Computed values

r²SCAN predicts that rhombohedral W8Os2C7 (R-3m, rhombohedral) (wavelength: 633, thickness: 10) has a chroma C* of 4, a share of sunlight that a flat surface absorbs of 51 %, a transmittance of daylight through a film 10 nm thick of 21 %, a width of the hyperbolic range of photon energy of 0.12 eV and a contrast of the reflectance between polarisations at 633 nm of 0 points.

HSEsol predicts that orthorhombic Rb2PtS2 (Immm, orthorhombic) has a theoretical least direct gap of 3.02 eV, a density of 5.60 g/cm³ and an energy above competing phases of -97 meV/atom.